When the (010) facet of Rh2Cr (space group Cmcm) (20.5 Å thick) is calculated with HSE12s (remark: doubtful: the cells may be in different spin or electronic states, so their differences needn't come from the stated change), the density of states within about 0.2 eV of the Fermi level is 0.793 states/eV per atom.

When tin at the indium position (Sn(In)) in InZn2Mg5 (space group Fmmm) (substitution level 1/4) is calculated with DFT (r2SCAN), the density of states within about 0.4 eV of the Fermi level is 0.362 states/eV per atom.

We ran DFT (PBEsol) on a neutral vanadium vacancy defect (Va(V)) in Rh4VMg3 (space group P4/mmm) (32-atom host supercell, chemical potentials taken from the elemental phases) and found that its formation energy is 2.32 eV.

When La substituting for Y in YZnGa2 (space group P4/mmm) (1 in 8) is calculated with vdW-DF3-opt2 (remark: doubtful: it includes the strain energy of another functional's geometry), the substitution energy is 0.54 eV.

When the (010) surface of Pb5Se3Te2 (space group Immm) (6.3 Å film) is calculated with DFT (PBEsol), the surface energy is 0.17 J/m².

We ran DFT (r2SCAN) on the (100) facet of Mo4WTa (space group Cmmm) (4.5 Å thick) and found that its surface energy is 3.01 J/m².

We ran DFT-LDA on a neutral phosphorus-on-sulfur antisite (P(S)) (site 3 of 3) in a sheet of AgP2VS6 (periodic cell with 20 atoms) (remark: not the ground state; doubtful) and found that its work function is 5.66 eV.

When the (101) surface of LaPdBi2 (space group P4/nmm) (8.4 Å film) is calculated with PET-OMat-S (machine-learned potential), the surface energy is 0.55 J/m².

We ran rVV10 on tin at the selenium position (Sn(Se)) (site 1 of 2) in beta-SeO2 (substitution level 1/16) and found that its substitution energy is -2.05 eV.

We ran DFT (r2SCAN) on Pb substituting for Na in CsNa2H3 (space group Immm) (1 in 18) and found that its lattice constant a is 4.198 Å, its lattice constant b is 4.760 Å, its lattice constant c is 12.00 Å, its mean distance from the doped site to its 5 nearest neighbours is 2.572 Å and its change in volume per atom is 2.084 %.

When the (11-20) facet of Cu2CaS2 (space group P-3m1) (7.7 Å thick) is calculated with DFT (r2SCAN), the surface energy is 0.66 J/m².

We ran optPBE-vdW on a neutral zirconium vacancy defect (Vac(Zr)) in GaPd5Zr (space group P4/mmm) (28-atom host supercell, chemical potentials taken from the elemental phases) and found that its formation energy is 5.07 eV.